DFT results

With LAK on r²SCAN geometries, we obtain for an O atom (bonded to 2 In and 2 Zn; 3.74 Å from the defect) at interstitial H (charge -1; as a hydroxyl; nearest metals Ga at 2.5 Å, Zn at 2.6 Å, Zn at 2.7 Å, In at 2.7 Å and Zn at 2.8 Å) in amorphous InGaZnO4 (cooled at 270 K/ps) (remark: such values missed their lab check; a learned potential made the glass; it may ionize in a larger cell; metals trap two of the electrons, and in HSE06 such forms are almost never as stable as charge +1; includes a lasting rearrangement of the glass) a quadrupole coupling C_Q of ¹⁷O of 2.68 MHz.